Simulation summary

mullite-type Al$_2$Bi$_2$Fe$_2$O$_9$; r2SCAN+U; rate of change of the band gap with pressure: 4.6 meV/GPa; calculated band gap volume deformation potential: -0.46 eV; calculated V(∂E$_g$^dir/∂V): -0.60 eV; normalized volume derivative of the magnetic moment, (V/M)(dM/dV): 0.03; bulk modulus B: 100 GPa